Compound	Space group	System	Method	Remark	Result
In4Ga3AlAs8	P-4m2, No. 115	-	HSE06	-	calculated smallest direct gap 0.864 eV
TiNb2Pt4Al	R-3m, No. 166	using the TiNb2Ru4Al cell parameters	PBEsol+DMFT	-	largest lasting magnetic moment of any d shell in the paramagnetic regime 0.231 μB; maximum short-time (τ = 0) d-shell moment 1.730 μB; mass enhancement m*/m 1.135
Nb5V2	I4/mmm, No. 139	-	r2SCAN	-	unit-cell edge length a 3.225 angstrom; unit-cell parameter c 22.48 angstrom; mass density 8.046 g cm⁻³; average nearest-neighbor distance 2.765 angstrom; minimum first-shell distance around V 2.664 angstrom; longest center-to-vertex distance in the V coordination polyhedron 3.241 angstrom
K3TaSeTe3	R3m, No. 160	uniaxial strain ∥ [0001]: +1%, transverse dimensions constant	HSE06	-	calculated smallest direct gap 2.065 eV; hole conductivity effective mass (directional harmonic mean) 0.713 m0
Rb4CdAs2	R-3m, No. 166	using the K4CdAs2 cell parameters	evGW@r²SCAN	-	calculated band gap 1.90 eV
ordered Ti5Ta0.5Nb0.5	C2/m, No. 12	under biaxial strain of +3.6% in the (001) plane, other dimensions fixed	r2SCAN	-	average nearest-neighbor distance 2.951 angstrom; minimum first-shell distance around Ta 2.971 angstrom; longest center-to-vertex distance in the Ta coordination polyhedron 2.996 angstrom
MoInOF2	P4/mmm, No. 123	-	PBEsol	-	cell volume per atom 14.2 A^3/atom
Fe7Ga3	C2/m, No. 12	-	PBEsol	-	calculated band gap 0.00 eV
InAl3AsSb3	Amm2, No. 38	-	r2SCAN	-	ΔHf -0.31 eV/atom
Cd4N3	I4/mmm, No. 139	-	SevenNet-l3i5 (machine-learned potential)	-	frequency of the lowest Γ-point optical mode (negative values denote imaginary frequencies) 55.28 cm-1
Cs3NiO2	P4_2/mnm, No. 136	-	r2SCAN	-	ΔHf -1.11 eV/atom
ScAl2GaN4	Cmmm, No. 65	-	LDA (VWN)	-	calculated band gap 2.04 eV
IrCo5Pt2	Amm2	-	r²SCAN+rVV10	-	average DOS within approximately ±0.2 eV of the Fermi level 0.523 states/eV per atom; degree of spin polarisation around EF -34.41 %; maximum atom-resolved spin moment 2.107 μB
Na2ScAsSe2S2	P2/m, No. 10	using the Na2ScSbSe2S2 cell parameters	PBEsol	-	hole conductivity effective mass (directional harmonic mean) 0.365 m0
SnGeBi4Se8	R3m, No. 160	-	r2SCAN	-	lowest photon energy hν with α ≥ 10 μm⁻¹ 1.288 eV; spectral reflectance at 589 nm 41.17 %; optical constant n at 589 nm 4.136; Im(ñ) at 589 nm 1.321; optical constant n at 193 nm 0.889; Im(ñ) at 193 nm 1.915
RbLiCoSe2	I-4m2, No. 119	-	PBEsol	not the ground state	mass density 4.612 g cm⁻³; average nearest-neighbor distance 2.645 angstrom; unit-cell edge length a 4.040 angstrom; unit-cell parameter c 13.64 angstrom; average Co-site bond length (4 nearest neighbors) 2.423 angstrom